Formula; Space group; System; Theory; Remark; Result
AlRu₉; P-6m2, #187; -; SevenNet-0 (machine-learned potential); -; "shear modulus (Hill average) 30.65 GPa; Young's modulus (Hill average) 88.58 GPa; elastic constant C11 313.6 GPa; elastic constant C12 267.8 GPa; elastic constant C13 218.9 GPa; elastic constant C33 369.1 GPa"
Hg₄S₃Te₃Zn₂; P3m1, #156; -; GGA-PBEsol; -; "shear modulus (Hill average) 17.05 GPa; Young's modulus (Hill average) 46.14 GPa; elastic constant C11 79.55 GPa; elastic constant C12 38.71 GPa; elastic constant C13 35.67 GPa; elastic constant C33 91.69 GPa"
KPZn; P-6m2, #187; at the lattice parameters of RbZnP; GGA-PBEsol; -; "shear modulus (Hill average) 22.05 GPa; Young's modulus (Hill average) 53.68 GPa; elastic constant C11 109.6 GPa; elastic constant C12 31.62 GPa; elastic constant C13 0.56 GPa"
Co3GaC; Pm-3m; -; GGA-PBEsol; -; "shear modulus (Hill average) 116.4 GPa; Young's modulus (Hill average) 303.4 GPa; elastic constant C11 488.6 GPa; elastic constant C12 140.3 GPa; elastic constant C44 88.47 GPa; Poisson's ratio (Hill average) 0.303"
Ce4PdPtN4; Cmmm; -; PET-OMat-S (machine-learned potential); -; "shear modulus (Hill average) 66.17 GPa; Young's modulus (Hill average) 170.4 GPa; Poisson's ratio (Hill average) 0.288; longitudinal speed of sound in a polycrystal 4.866 km/s; transverse speed of sound in a polycrystal 2.656 km/s; elastic Debye temperature 348.2 K"
SrPdBi2O6; R3; -; GGA-PBEsol; doubtful: the cell is unstable against strain in DFT; "shear modulus (Hill average) 13.55 GPa; Young's modulus (Hill average) 38.97 GPa; elastic constant C11 152.9 GPa; elastic constant C12 135.0 GPa; elastic constant C13 78.47 GPa; elastic constant C33 107.8 GPa"
Al₃As₄Ga₂P; Imm2, #44; -; PET-OMat-S (machine-learned potential); -; "shear modulus (Hill average) 40.77 GPa; Young's modulus (Hill average) 101.6 GPa; Poisson's ratio (Hill average) 0.246; Vickers hardness (empirical estimate) 6.156 GPa; longitudinal speed of sound in a polycrystal 5.523 km/s; transverse speed of sound in a polycrystal 3.205 km/s"
AgNi₃Ti₈; P4/mmm, #123; -; PET-OMat-S (machine-learned potential); -; "shear modulus (Hill average) 54.64 GPa; Young's modulus (Hill average) 143.5 GPa; elastic constant C11 198.9 GPa; elastic constant C12 80.60 GPa; elastic constant C13 108.3 GPa; elastic constant C33 159.0 GPa"
BBe₂Cl₂KO₃; R32, #155; -; SevenNet-l3i5 (machine-learned potential); -; "shear modulus (Hill average) 30.05 GPa; Young's modulus (Hill average) 74.49 GPa; elastic constant C11 156.9 GPa; elastic constant C12 42.32 GPa; elastic constant C13 17.37 GPa; elastic constant C33 45.35 GPa"
Na3Cu3Sb2Se2S6; P1; -; MACE-MPA-0 (machine-learned potential); -; "shear modulus (Hill average) 10.46 GPa; Young's modulus (Hill average) 28.66 GPa; Poisson's ratio (Hill average) 0.369; longitudinal speed of sound in a polycrystal 3.745 km/s; transverse speed of sound in a polycrystal 1.705 km/s; elastic Debye temperature 196.7 K"
FScSe; C2/m, #12; at the lattice parameters of InSeF; r2SCAN+D3(BJ); -; "shear modulus (Hill average) 12.53 GPa; Young's modulus (Hill average) 31.14 GPa; Poisson's ratio (Hill average) 0.243"
AlBa₂BiO₆; Fm-3m, #225; -; SevenNet-0 (machine-learned potential); -; "shear modulus (Hill average) 76.63 GPa; Young's modulus (Hill average) 190.5 GPa; Poisson's ratio (Hill average) 0.243; longitudinal speed of sound in a polycrystal 5.617 km/s; transverse speed of sound in a polycrystal 3.274 km/s; elastic Debye temperature 447.6 K"